compound	system	functional	remark	¹⁷O quadrupolar coupling constant C_Q [MHz]
amorphous InGaZnO$_{4}$ with a low mass density of 4.75 g cm⁻³	O atom (bonded to 3 In and 1 Zn at 2.09 to 2.23 Å), non-defective cell, melt-quench realization 2	r2SCAN with semicore states	such values missed their lab check; a learned potential made the glass	3.09